Computed values

crystal; space group; method; abs. cross section per particle volume (small sphere in water, 400–700 nm) [μm²/μm³]; abs. cross section per particle volume (small sphere in water, 700–1350 nm) [μm²/μm³]
Ir₂Al₂Si; P3̄m1, No. 164; r2SCAN; 18; 8.1